DFT results

| Formula | Method | Energy referenced to the starting point [eV] |
|---|---|---|
| Si: the Si(001) surface with 1 C, 1 O and 2 H added, structure ccf191 | PBEsol | -0.03 |